First-principles data

r²SCAN+rVV10 predicts that a short-circuited CoAl(110)/wurtzite ZnO(0001)/CoAl(110) capacitor (8 cation planes thick, CsCl-type CoAl strained to fit the film, single domain) (remark: not checked against measurements) has a mean out-of-plane polar cation-anion offset in the bulk of 0.63 Å.